Simulation summary

Formula, Symmetry, Case, Functional, E_vac − EF [eV]
tetragonal SrNbO₃, -, "(100)-oriented surface, 11.3 Å thick", HSE06, 2.5
Fe₂CoNi₃, "P3̄m1, trigonal", "(112̄0)-oriented surface, 3.7 Å thick", PBEsol, 4.5
MgHf2Pt4Zn, R-3m, "(10-10) surface, 3.9 Å film", HISS, 4.1
Mg₄CuZn, "I422, tetragonal", "(100)-oriented surface, 13.1 Å thick", HSE06, 3.5